Simulation summary

r2SCAN meta-GGA gives the Ni interstitial in orthorhombic zirconium gallium carbide Zr3GaC [Cmcm] a binding energy for single-Ni insertion of -1.49 eV, a lattice volume expansion due to a single nickel interstitial of 13.8 Å3 and a change in total cell magnetisation on addition of one nickel atom of 0.00 μB.
r2SCAN+rVV10 gives tetragonal ordered Cd0.5Zn0.5S [P-4m2] a calculated density of 4.56 g cm⁻³, a formation energy ΔEcp relative to the most competing phases of 18 meV atom⁻¹ and a cohesive energy (E_coh) of 3.15 eV per atom.
r2SCAN meta-GGA gives a (10-11)-oriented surface of hexagonal Y-Ir-Ga compound YIr3Ga2 [P6/mmm] (remark: on the YIr2 side of (10−11), with the saddle 0.88 eV below the gas) a dissociative adsorption barrier of gas-phase H2O (r2SCAN) of 0.00 eV.
r2SCAN+U gives a (001)-oriented surface of monoclinic zinc vanadium oxide Zn2V4O9 [C2/c] (on: anion) a H adsorption energy at an anion site of -0.30 eV.
r2SCAN meta-GGA predicts that orthorhombic calcium nickel silicide Ca2Ni3Si2 [Pmma] has a cell volume per atom of 17.2 Å3/atom.
r2SCAN meta-GGA gives a (-111)-oriented surface of triclinic B8F32Ga7Ru [P1] a surface energy σ of 0.08 J/m^2.
vdW-DF3-opt2 predicts that rhombohedral NdOF [R-3m] (remark: 4f moments left out) has a net magnetization of 0.00 μ_B/atom.
r2SCAN+rVV10 gives hexagonal Y-Sn compound Y5Sn3 [P6_3/mcm] an elongation of the Wulff shape of 1, a particle flatness (Wulff model) of 1.18, a surface area fraction of the dominant form on the equilibrium crystal shape of 36 %, an average surface energy of the equilibrium crystal shape of 1.288 J/m^2, a 5 nm particle formation energy of -0.614 eV per atom and an equilibrium morphology sphericity of 0.97.
BEEF-vdW, on RPBE's structures predicts that the (10-14) surface of Ni3Si4 [R-3m] has a BEEF-vdW hydrogen adsorption energy E_ads of -0.43 eV, a BEEF-vdW sulfur adsorption energy E_ads of -1.44 eV and a difference in adsorption energies ΔE_ads(H) − ΔE_ads(S) at the BEEF-vdW level of 1.01 eV.
r2SCAN+U gives triclinic yttrium cobalt tungsten oxide YCoW2O8 [P1] a calculated density of 7.49 g cm⁻³ and a formation energy ΔEcp relative to the most competing phases of 37 meV atom⁻¹.
r2SCAN meta-GGA gives spinel Cu2GeO4 a cell volume per atom of 10.8 Å3/atom.
r2SCAN meta-GGA predicts that the (101) surface of Rb8Na16Sb7AsSe32 [I-42m] has a surface energy σ of 0.26 J/m^2.